O6 Pt2 Ti1 (No. 162) (temperature: 300) was studied in Boltzmann equation in the hybrid HSE06, where its mean lattice thermal conductivity in HSE06 at 300 K equals 24.2 W/(m K), its lattice thermal conductivity in its worst direction at 300 K by the Boltzmann equation in HSE06 equals 17.50 W/(m K), its ratio of the best direction's lattice thermal conductivity to the worst's at 300 K by the Boltzmann equation in HSE06 equals 1.58, its mean width of the phonons, as a share of their frequency, at 300 K by the Boltzmann equation in HSE06 equals 0.86 % and its share of the lattice thermal conductivity that is tunnelling between modes at 300 K by the Boltzmann equation in HSE06 equals 1.63 %.